r2SCAN meta-GGA predicts that Rh2Zn2Al7 (C2/m) has a mean atoms-in-molecules (AIM) basin volume for Rh of 30.3 Å3, a mean atoms-in-molecules (AIM) basin volume for Zn of 16.9 Å3 and a mean atoms-in-molecules (AIM) basin volume for Al of 9.9 Å3.